First-principles data

- α-GaTe, nanosheet, 2 layers: PBE+D3(BJ) valence band maximum below the vacuum level 4.9 eV [experiment: GaTe (C2/m): ionisation energy 4.95 eV]
- AlIn2AsSb2(11-20) (P3m1), 8.8 Å film: GGA-PBE valence band maximum below the vacuum level 4.7 eV